Calculated properties

| Crystal | Symmetry | Case | Method | Remark | Result |
|---|---|---|---|---|---|
| o-hafnium oxide | No. 29 | migration of the manganese interstitial, path: the lowest for long-range travel along one line, charge +3 | HSE06 hybrid DFT | depends on the cell's size; the supercell may bias an open shell's anisotropy; not checked against measurements | strain derivative of the migration barrier for biaxial strain in the (001) plane (tensile positive) -75 meV/%; slope of the hopping barrier versus tensile strain for uniaxial loading along [100] -68 meV/% |
| 4H-silicon carbide | No. 186 | migration of the cobalt interstitial, path: the lowest for long-range travel within one plane, charge +1 | DFT (PBEsol) | the supercell may bias an open shell's anisotropy; not checked against measurements | strain derivative of the migration barrier for biaxial strain in the (001) plane (tensile positive) -112 meV/%; (∂E<sub>m</sub>/∂ε)_min over orientations, uniaxial stress along [100], tension positive -77 meV/%; upper limit over orientations of the slope of hopping barrier versus tensile strain, uniaxial loading along [100] -2 meV/% |